Ga2Al2P3Bi in P3m1 by hybrid DFT (HSE06) → calculated electronic band gap 0.00 eV
AlSnO3 in P-31m, keeping the AlGeO3 lattice by DFT (r2SCAN) → calculated electronic band gap 3.34 eV
MgBiS2I in C2/m by WC → calculated electronic band gap 1.62 eV
Ag2CdSiS3Te in Cm by DFT (PBEsol) → calculated electronic band gap 0.50 eV